DFT results

Q: What does HSE give for an O vacancy near the interface of monoclinic HfO2(001) on amorphous SiO2 (4.6 Å into the amorphous SiO2 from interface 2, at a site bonded to 2 Si) (remark: one site in one model; shallow levels aren't counted)?
A: The thermodynamically stable charge state at EF = E_VBM of monoclinic HfO₂ is 2 e and the stable q for EF = CBM of monoclinic HfO₂ is 0.00 e.